exchange reaction MoO2Cl2(g) + AlH3(g) → MoH(O)2Cl(g) + AlH2Cl(g)
functional: transition-state theory with Eckart tunneling on PBE0-D3(BJ)//ωB97X-D3(BJ)
remark: not checked against measurements; in ωB97M-V at 300 °C it's limited by collisions, so only an upper bound; overstated, as the saddle lies below the reactants
log10 of the high-pressure-limit rate constant (cm³ molecule⁻¹ s⁻¹) at 100 °C: -9.4
log10 of the high-pressure-limit rate constant (cm³ molecule⁻¹ s⁻¹) at 200 °C: -9.3
log10 of the high-pressure-limit rate constant (cm³ molecule⁻¹ s⁻¹) at 300 °C: -9.4
log10 of the high-pressure-limit rate constant (cm³ molecule⁻¹ s⁻¹) at 400 °C: -9.6

bare Cu(111) slab, tetrakis(ethylmethylamido)hafnium adsorbed on a full inhibitor layer of ethanol (bound by EtOH → C2H5O* + ½ H2; 4.7 per nm²), less one molecule per cell,, 1.48 nm² surface unit cell
functional: transition-state theory on r2SCAN+rVV10
remark: not checked against measurements; with estimated vibrations
Arrhenius parameter E_a of molecular desorption at 250 °C: 0.85 eV
log10(A_des / s⁻¹) for molecular desorption at 250 °C: 20.4
log10 of the molecular desorption rate constant in s⁻¹ at 150 °C: 10.3
log10 of the molecular desorption rate constant in s⁻¹ at 250 °C: 12.3

one H2O molecule incorporated in a-In2O3 (intact or as two OH groups), at a site beside a void where it rests at charge 0 as two hydroxyls, with O bonded to In at 2.16 Å, In at 2.29 Å, In at 2.31 Å, and O bonded to In at 2.12 Å, In at 2.24 Å, In at 2.63 Å
functional: HSE06 (relaxed in HSE06)
remark: a learned potential made the glass; not checked against measurements, and a related check on crystals missed; one site in one model
energy difference ΔE (two hydroxyls minus intact molecule): -0.85 eV

the aqueous cleavage of the Si-N bond of SiF3-N(SiH3)2 (a cluster model of silicon nitride) by H2PO4⁻, 3 further explicit waters, etchant at 1 mol/L, associative path
functional: ωB97M-V/SMD//B3LYP-D4
remark: this method missed its lab check
E_el(reactant complex) − E_el(separated reactants): -30.7 kJ/mol
ΔE_elec of TS1 (Si-O formation) vs. separated reactants: -30.3 kJ/mol
electronic energy of the first intermediate (adduct) relative to the separated reactants: -30.4 kJ/mol
electronic energy of TS2 (H transfer) relative to the separated reactants: -26.4 kJ/mol
electronic energy of the adduct intermediate IM2 with respect to the separated reactants: -89.1 kJ/mol
E_elec of the Si–O bond-forming transition state TS3 relative to the sum of the isolated reactant energies: -54.5 kJ/mol

O vacancy with 2 added H atoms near the amorphous Al2O3/amorphous In3GaZn2O8 interface, a-In3GaZn2O8 side of interface 2, d = 6.7 Å
functional: DFT-HSE06
remark: one site in one model; the passivant doesn't stay bonded at the defect
total spin moment in charge state +2: 0.00 μB

Nb2N (space group P-31m, No. 162), hydrogen hopping between interstitial positions
functional: RPBE on rescaled r2SCAN geometries
remark: not checked against measurements; reaching this path from the most stable site may cost more
migration energy E_m within the (001) plane excluding ZPE: 0.51 eV
E_m in the (001) plane (incl. r2SCAN ZPE): 0.58 eV

gas-phase reaction CH3Cl → CH2Cl + H
functional: CCSD(T)//PBE0-D3(BJ)
bond-breaking enthalpy at 298 K: 414.6 kJ/mol

amorphous InGaZnO_x (In/Ga/Zn molar ratio 4/2/3), Zn atom (bonded to 4 O; to 5 O without the defect; 2.32 Å from the defect) at an O vacancy (charge +2; the missing O was bonded to 2 In, 1 Ga and 1 Zn; nearest metals In at 2.0 Å, Zn at 2.3 Å, Ga at 2.3 Å, In at 2.7 Å and In at 3.4 Å)
functional: LAK on r2SCAN geometries
remark: such values missed their lab check; a learned potential made the glass; the structure isn't a minimum in HSE06
zinc-67 quadrupolar coupling C_Q: 32.5 MHz

RhSi (space group Pnma, No. 62), V_Si–B complex, B coordinated by 6 Rh and 2 Si, vacancy formation energy included, B from B2H6 releasing H2, removed Si referenced to elemental Si
functional: r2SCAN+rVV10 on rescaled r2SCAN geometries
remark: not checked against measurements
heat of solution without zero-point correction: 2.07 eV
ZPE-corrected solution energy (ZPE from r2SCAN): 1.68 eV

amorphous InGaZnO4 (a-InGaZnO4), O atom (bonded to 3 Ga; 2.80 Å from the defect) at an O vacancy (charge 0; the missing O was bonded to 2 In, 1 Ga and 1 Zn; nearest metals Ga at 1.4 Å, In at 2.0 Å, Zn at 2.5 Å, In at 2.7 Å and Zn at 3.2 Å)
functional: DFT-r2SCAN
remark: not checked against measurements; a learned potential made the glass; with the core hole its sign may differ
initial-state O 1s core-level binding energy shift relative to the O average in the defect-free film: -0.17 eV
initial-state contribution to the O 1s binding energy shift, referenced to the same atom with no defect present: -0.21 eV

gaseous Si(CH2SiMe3)(OMe)3
functional: PBE0-D3(BJ)
r(Si-C) between the central atom and the ligand: 1.842 Å
shortest centre–ligand Si–O bond length: 1.632 Å
longest Si–O distance from central atom to ligand: 1.643 Å
partial charge on the central Si from IAO population analysis: 1.68 e
QTAIM charge on the central Si: 3.17 e

monoclinic HfO2 (space group P21/c, No. 14), hafnium self-interstitial, charge -1, spin 1/2, about C1 symmetry, nucleus: Hf with 7 O at 2.04 to 2.25 Å, 5.16 Å from the atom with the most spin
functional: DFT-HSE06
remark: hardly checked against measurements for such a metal; the orbital term is left out, and may be large; the isotropic part lacks core polarization
hafnium-177 hyperfine interaction tensor eigenvalue closest to zero: 19.0 MHz
¹⁷⁷Hf A-tensor eigenvalue of intermediate magnitude: 19.5 MHz
largest-magnitude principal value of the ¹⁷⁷Hf hyperfine tensor: 20.6 MHz

bare Ru(0001), reaction Ti(NMe2)4 → Ti(NMe2)3* + NMe2* (Ti(NMe2)4 = tetrakis(dimethylamido)titanium), 1.01 nm² cell, gas at 10 Pa
functional: transition-state theory on optB88-vdW//r2SCAN+rVV10
remark: r2SCAN+rVV10 missed its lab check on sticking probabilities; crowded by its periodic images; the product can fall back, so it assumes a further step that takes 1 s; with estimated vibrations
log10 of the net turnover frequency in s⁻¹ at 150 °C, neglecting competing reactions: -3.6
log10 of the net turnover frequency in s⁻¹ at 250 °C, neglecting competing reactions: -3.0
log10 of the net turnover frequency in s⁻¹ at 350 °C, neglecting competing reactions: -2.6
log10 of the net turnover frequency in s⁻¹ at 450 °C, neglecting competing reactions: -2.3

bare bixbyite Y2O3(111), reaction Y* + BCl3(g) → [1 B in Y's place]* + YCl3(g) at a top Y atom (originally bonded to 5 O), 1.94 nm² cell
functional: HSE06-D3(BJ)//r2SCAN+rVV10
remark: not checked against measurements
conversion reaction energy: 0.94 eV

TaN (space group Fm-3m), randomly placed Cl atoms on N sites, 5.8 per 100 lattice sites, or 12% of the N sites, atoms at rest, averaged over directions
functional: LDA + Kubo-Greenwood on PBEsol geometries
remark: not checked against measurements; the perfect host distorts too; part may come from the host's own distortion; the lattice partly rebuilt itself on relaxing; a cell changed shape, which a film might not allow
ρ_res: 189 μΩ·cm
concentration-normalised residual resistivity of the defects: 33 μΩ cm per % of sites

Si-I, boron–sulfur defect pair (B_Si–S_Si), charge 0, spin 1/2, about C3v symmetry, nucleus: Si with 1 S at 2.33 Å and 3 Si at 2.34 to 2.37 Å, 4.37 Å from the atom with the most spin, mean of 3 alike
functional: DFT-HSE06
remark: probably depends on the cell's size
spin density integrated over the atom's Voronoi cell: 0.042 electrons
s-projected spin magnetization within the atom's PAW sphere: 0.001 electrons
spin-up minus spin-down p occupation in the atom's PAW sphere: 0.012 electrons
atomic d spin population ρ_d (PAW sphere): 0.001 electrons

Co at the Σ5 (210)[001] symmetric tilt grain boundary in fcc Ir, one solute atom per 0.83 nm²
functional: DFT-PBEsol
remark: only its sign in r2SCAN was checked against measurements; the fracture surfaces are metastable
Δ(2γ_int) per solute atom in the Rice-Wang model, solute at its most stable site on either fracture surface (negative = embrittling): -0.35 eV

a-MoO3 surface (4.1 OH nm⁻²) representing the native oxide of molybdenum, reaction Hf(NMe2)4 → Hf(NMe2)3* + NMe2* (Hf(NMe2)4 = tetrakis(dimethylamido)hafnium) at a full inhibitor layer of acetic acid (bound by AcOH + OH* → C2H3O2* + H2O; 4.1 per nm²), 1.46 nm² surface unit cell
functional: rev-vdW-DF2//r2SCAN+rVV10
remark: not checked against measurements; a structure isn't fully relaxed; one patch of a glass that a learned potential made; other bonds change too; the reference layer relaxed to a lower form
energy change of reaction from isolated reactants to adsorbed products: -1.04 eV

Ag (space group Fm-3m, No. 225), pair of substitutional In and Rh atoms on the Ag sublattice, supercell of 108 sites, pair distance 4.13 Å, ideal sites 4.11 Å apart, 4 shared host neighbours
functional: DFT-r2SCAN
relaxation volume difference ΔΩ_rel (pair minus sum of isolated defects): 0.5 Å3
greatest distance moved by a host atom: 0.04 Å
partial charge on indium from Bader analysis: 0.48 e
shortest indium-silver distance: 2.92 Å
offset Δr(In) from the lattice site: 0.01 Å
partial charge on rhodium from Bader analysis: -0.24 e

amorphous indium gallium oxide (In:Ga = 2:1) with self-trapped holes forming a peroxide defect of charge +2, on atoms within a few Å of an O site at the VBM, initially bonded to Ga (1.86 Å), Ga (1.87 Å) and In (2.15 Å)
functional: HSE06 (relaxed in HSE06)
remark: a learned potential made the glass; not checked against measurements, and a related check on crystals missed; one site in one model; includes a lasting rearrangement of the glass
effective U parameter (correlation energy): -0.84 eV

slab model of the tetragonal Hf0.5Zr0.5O2 (110) surface (P42/nmc, free-standing, 6 cation layers), indexed using lattice parameters 3.6, 3.6 and 5.2 Å, Hf planes alternating with Zr planes, 2 additional peroxidic O per 26 Å² on each of the two surfaces
functional: one-shot HSE06 on r2SCAN+rVV10 orbitals and geometries
remark: not checked against measurements
ΔE_bulk of the parent phase relative to the m-phase (P21/c): 125.9 meV per cation

H_O (one H on an O site) in amorphous In-Ga-Zn oxide with In:Ga:Zn = 3:1:2, 17 sites able to capture electrons sampled, E_F − E_CBM = 0
functional: DD-PBE0
remark: a learned potential made the glass; not checked against measurements
fraction of sites for which q = +1 is the stable charge state: 100 %

one Ir atom adsorbed on free-standing monolayer h-BN with a six-atom (one-ring) hole whose 6 rim atoms are each capped by one H
functional: HSE06+rVV10 on r2SCAN+rVV10 geometries
remark: the same calculation in r2SCAN+rVV10 missed its lab check; a lower state that displaces an atom of the sheet isn't counted
adsorption energy at the most stable site, relative to the isolated atom (positive = bound): 1.14 eV
energy at the most stable site relative to an adatom on the pristine sheet: -0.24 eV

isolated neutral H–Br diatomic system, lowest state found, referenced to the free atoms
functional: scalar-relativistic PBE0
remark: not checked against measurements
interaction potential at an internuclear distance of 0.6 Å: 47.82 eV
interaction potential at an internuclear distance of 0.7 Å: 26.38 eV
interaction potential at an internuclear distance of 0.8 Å: 13.44 eV
interaction potential at an internuclear distance of 0.9 Å: 5.665 eV
interaction potential at an internuclear distance of 1 Å: 1.056 eV
interaction potential at an internuclear distance of 1.1 Å: -1.598 eV